YScIn2N4 [Fmmm, no. 69] by GLLB-SC -> directionally averaged hole effective mass (harmonic mean) 0.601 mₑ
Sn3S4Se2 [P-3m1, no. 164], -1.5% biaxial strain parallel to (0001) by PBE+D3(BJ) -> directionally averaged hole effective mass (harmonic mean) 0.523 mₑ